{"formula": "gallium nitride (GaN)", "case": "vacancy on the N sublattice neighboring Li at the Ga position, charge -1, atom: Li with 3 N at 1.95 Å, part of the defect", "xc": "r²SCAN", "remark": "the vacancy's electrons may be shared out unevenly", "Li Bader charge q (ground state) [e]": 0.83}
{"formula": "IrAl", "sg": "Pm-3m", "case": "Li migration by the vacancy mechanism, on Al's site, paired with a vacancy of Al", "xc": "r²SCAN", "Bader charge on Li at the saddle point [e]": 0.85, "magnetic moment of Li at the transition state [Bohr magnetons]": 0, "relaxation volume at the saddle point [Å³]": -2.6, "closest Li-Ir contact in the saddle-point configuration [Å]": 2.60, "closest Li-Al contact in the saddle-point configuration [Å]": 2.92}
{"formula": "niobium (Nb)", "sg": "No. 229", "case": "Li_Nb at the (112) CTB, after shear displacement parallel to the boundary plane, starting from the ideal structure", "xc": "r²SCAN", "lithium Bader net charge at the nearest site to the fault plane [e]": 0.82, "nearest-neighbor distance of Li on the site nearest the fault plane [Å]": 2.803, "Bader charge on Li in the bulk-like region far from the fault [e]": 0.82, "distance between Li and its closest neighboring atom, far from the fault [Å]": 2.849, "relaxation volume at a bulk-like site far from the fault plane [Å³]": -3.1}
{"formula": "TiSi", "sg": "Pnma", "case": "Li migration by the vacancy mechanism, on Si's site, paired with a vacancy of Si, axes b < c < a", "xc": "r²SCAN", "net atomic charge of Li from Bader analysis, lowest-energy state [e]": 0.79, "μ(Li) in the lowest-energy state [Bohr magnetons]": 0, "relaxation volume in the lowest-energy state [Å³]": -1.3, "closest Li-Si contact in the lowest-energy structure [Å]": 2.34, "closest Li-Ti contact in the lowest-energy structure [Å]": 2.60}